MgZn2-type Ru₂Sc by PBEsol + Boltzmann transport (remark: the same calculation in r2SCAN missed its lab check; the mean free path is too short for Boltzmann transport to be reliable) -> electrical resistivity due to phonon scattering at 295 K, current along a 68.5 μΩ-cm, c-axis phonon-limited resistivity at 295 K 39.2 μΩ-cm, direction-averaged phonon-limited resistivity at 295 K 54.8 μΩ-cm
loss of Cl⁺ from gas-phase IrFCl₃⁺ leaving neutral IrFCl₂ by ωB97M-V//ωB97X-D3(BJ) (remark: not checked against measurements) -> energy of dissociation at 0 K 5.22 eV
Ir-on-Ir(111) thermal ALD with a CpIr(CH2=CHCH=CH2) half-cycle followed by the N₂O half-cycle, doses: 10 Pa for 2 s then 100 Pa for 10 s, with 5 s purges by a mean-field microkinetic model on r2SCAN+rVV10//rev-vdW-DF2 (worse than guessing on published processes) (remark: this model missed its lab check; the model has no sink for the precursor's carbon, so any that stays limits growth; no sign that the precursor is stable) -> ALD window upper limit (scan range 50–400 °C) 400 °C
clean Si(001)-2×1 with +1.5% in-plane biaxial strain, reaction Ge2H6(g) → GeH3* + GeH3* (dissociative adsorption; the two halves go to facing atoms of two dimer rows) at whichever two nearby dimer atoms give the lowest path (bare Si and bare Si), surface supercell of 2.44 nm² by transition-state theory on r2SCAN+rVV10 (remark: this method missed its lab check on barriers; a barrierless path may exist; a spin crossing wasn't calculated; the path was followed in a higher electronic state) -> log₁₀ of the first-order rate constant for reaction from the adsorbed state, in s⁻¹, at 800 °C 10.5, log₁₀ of the first-order rate constant for reaction from the adsorbed state, in s⁻¹, at 1000 °C 10.8
gas-phase dissociative ionization e⁻ + SnMe3Cl → SnMe3 + Cl⁺ + 2 e⁻ by r2SCAN-D4//ωB97X-D3(BJ) (remark: not checked against measurements) -> thermochemical threshold Eth(0 K) 17.25 eV
gaseous Ir(Me-amd), name: (N,N'-dimethylacetamidinato)iridium by B2GP-PLYP-D3(BJ)//ωB97X-D3(BJ) (remark: not checked against measurements) -> vertical ionisation energy (VIE) 6.18 eV, adiabatic ionization energy 6.06 eV
butane adsorbed on hydroxylated α-Al2O3(0001), with 15.3 bridging OH per nm², coverage 0.73 per nm², intact by RPBE-D3//r2SCAN+rVV10 (remark: not checked against measurements) -> adsorption energy (negative if bound) -0.48 eV
the gas-phase reaction BH2(vinyl) → BH + C2H4 by ωB97M-V//PBE0-D3(BJ) (remark: not checked against measurements; the saddle lies below the separated products) -> enthalpy of activation at 298 K (one step) 230.5 kJ mol⁻¹, Gibbs free energy of activation at 298 K and 1 bar (one step) 232 kJ mol⁻¹, Gibbs free energy of activation at 500 K and 1 bar (one step) 234 kJ mol⁻¹, Gibbs free energy of activation at 700 K and 1 bar (one step) 235 kJ mol⁻¹
amorphous InGaZnO₄ generated with a cooling rate of 270 K/ps, In atom (neighbours O at 2.06, 2.12, 2.15 and 2.16 Å; nearest metal Zn at 2.82 Å; 2.1 Å from the defect) at an O vacancy holding one H (charge 0; as H on metal; the missing O was bonded to 1 In, 1 Ga and 1 Zn; nearest metals Zn at 1.7 Å, In at 2.1 Å, Ga at 2.5 Å, Zn at 3.2 Å and Zn at 3.5 Å) by LAK on r2SCAN geometries (remark: a learned potential made the glass; this form is never the stable one in HSE06) -> integrated s spin density within the atom's PAW sphere 0.036 electrons, on-site p spin magnetisation within the PAW radius 0.047 electrons, on-site d spin population (PAW sphere) 0.021 electrons
yttrium replacing aluminum paired with oxygen replacing nitrogen at the 180-degree domain wall on (101̄0) in wurtzite AlN, zigzag IDB* wall, defect with q = +1 at (0.333, 0.667, 0) + (0.333, 0.667, -0.5) (non-polar parent cell, fractional), A_wall = 93 Å² per defect, flat-wall switching path by HSE06 on r2SCAN+rVV10 geometries (remark: not checked against measurements; uncorrected for its images' field, which can attract the wall) -> migration barrier for the domain-wall step through the defect, easier direction 3.555 eV, domain-wall step barrier through the defect, harder direction 3.763 eV, highest overall energy barrier for domain-wall motion past the defect in the easier direction 3.743 eV, maximum cumulative energy rise as the domain wall passes the defect, harder direction 3.763 eV
cyclo-CH(O)CHCHCHCH adsorption structure on Ru(101̄5) by optB88-vdW//rev-vdW-DF2 (remark: the same calculation in rev-vdW-DF2 missed its lab check) -> E_form (ref. H₂O(g), CH₄(g), H₂(g)) 3.99 eV
LuSi [Cmcm], oxygen at an interstitial site by DFT (r2SCAN) -> relaxation volume V_rel calculated with a supercell of 192 lattice sites 7.3 Å^3, nearest defect atom–Lu distance 2.20 Å, Bader charge of the O defect atom -1.40 e
clean (111) surface of copper, tetrakis(dimethylamido)hafnium adsorbed on a full inhibitor layer of 3-hexyne (bound by hexyne → C6H9* + ½ H2; 2.7 per nm²), supercell area of 1.48 nm² by optB88-vdW//r2SCAN+rVV10 (remark: not checked against measurements) -> molecular adsorption energy (negative if bound) -0.84 eV
a-Al₂O₃/a-SiO₂ interface with a nearby oxygen vacancy, 4.5 Å from interface 2 in a-SiO₂, coordinated by 2 Si by hybrid DFT (HSE06) (remark: one site in one model; a metastable level; this method missed its lab check; includes rebonding) -> mass-weighted structural difference between the equilibrium geometries in charge states +1 and 0 12.8 amu^½ Å
Ge:Sb (Fd-3m, [Sb] = 3.4×10²⁰ cm⁻³, 0.781% of Ge sites), neutral dopants arranged periodically, fixed undoped r2SCAN cell, without spin-orbit interaction, Ec evaluated at L by TASK on r2SCAN geometries (remark: not checked against measurements; the sampled k-points may miss some valleys) -> εF − εc for the undoped host with a jellium background at matched electron concentration 0.276 eV
gas-phase reaction SiCl3(acac) → SiCl2(acac) + Cl, acac: acetylacetonato by r2SCAN-D4//PBE0-D3(BJ) -> bond strength as the dissociation enthalpy at T = 298 K 275.7 kJ mol⁻¹
the reaction Co(iPr-amd)2(g) + AlI3(g) → CoAl(s) + 2 CH3CN(g) + 7/2 C2H4(g) + 2 HCN(g) + 3/2 I2(g) + 3 CH4(g), iPr-amd: N,N'-diisopropylacetamidinate by ωB97M-V with measured sublimation enthalpies and rev-vdW-DF2's formation energy of the solid (remark: this method missed its lab check) -> ΔrH(298 K) 7.29 eV
vacancy-compensated Lu-doped ZrO₂ (monoclinic, P21/c) with 6.25% Lu on cation sites and 1.56% vacancies on O sites, εxx = εyy = -2% referred to the polar phase's (001) plane, this phase's own lowest-energy orientation, one SQS realization, Zr₃₀Lu₂O₆₃ by DFT-PBEsol (remark: not checked against measurements) -> shortest pseudocubic lattice parameter 4.960 Å, intermediate axis length of the pseudocubic unit cell 5.155 Å, maximum pseudocubic lattice parameter 5.383 Å
In-Ga-Zn oxide (amorphous, 1:1:4 metal atomic ratio), Zn atom (bonded to 4 O; to 3 O without the defect; 3.88 Å from the defect) at an O vacancy holding one H (charge +1; as H on metal; the missing O was bonded to 4 Zn; nearest metals Zn at 2.0 Å, Zn at 2.0 Å, Zn at 2.0 Å, Zn at 3.0 Å and Zn at 3.4 Å) by DFT (r2SCAN) (remark: such values missed their lab check; a learned potential made the glass) -> C_Q (e²qQ/h) of ⁶⁷Zn 34.0 MHz, EFG asymmetry parameter η 0.86
cyclo[CCHCCHCH] adsorbed on N-terminated ε-TaN(10-11) by optB88-vdW//rev-vdW-DF2 (remark: the same calculation in rev-vdW-DF2 missed its lab check) -> formation energy with CH₄(g) and H₂(g) as reference states 5.00 eV
In-Ga-Zn oxide (amorphous, 1:3:2 metal atomic ratio), O atom (bonded to 3 In and 1 Zn; 3.16 Å from the defect) at an O vacancy (charge 0; the missing O was bonded to 1 In, 1 Ga and 1 Zn; nearest metals Ga at 1.4 Å, Zn at 1.6 Å, In at 2.4 Å, Ga at 3.1 Å and In at 3.4 Å) by LAK on r2SCAN geometries (remark: such values missed their lab check; a learned potential made the glass) -> NQCC C_Q for ¹⁷O 2.55 MHz
OSG (SiCOH) with one methyl group per Si atom (modeled as Si₂₂C₂₂O₃₃H₆₆), one Xe atom, diffusion bottleneck in a single cell, its center 0.87 Å from the closest atom of the guest-free glass, closest contact d(Xe–H) = 2.90 Å by rev-vdW-DF2 on r2SCAN+rVV10 geometries (remark: not checked against measurements; the glass is a bond-switching model; a lower path may be missing) -> Ea for permeation (highest transition state on the easiest route through the glass vs. the free gas) 0.61 eV, energy barrier for diffusion along the easiest path through the glass (highest point minus lowest-energy site) 0.88 eV
a-InZnO (In:Zn = 1:3), In atom (bonded to 4 O and 1 H; to 5 O without the defect; 1.87 Å from the defect) at an O vacancy holding one H (charge +1; as H on metal; the missing O was bonded to 2 In and 2 Zn; nearest metals Zn at 1.8 Å, In at 2.2 Å, In at 2.4 Å, Zn at 2.6 Å and Zn at 3.0 Å) by DFT (r2SCAN) (remark: not checked against measurements; a learned potential made the glass; without the cell's charged background, about 0.2 eV higher per unit of positive charge; with the core hole its sign may differ) -> In 1s BE shift (initial state only) vs. mean In BE of the defect-free film 0.33 eV, initial-state ΔBE(In 1s) vs. the same atom without the defect 0.37 eV
gaseous AlCl(NMe3), name: chloro(trimethylamine)aluminium by ωB97M-V without VV10//ωB97X-D3(BJ) -> μ_tot 5.39 D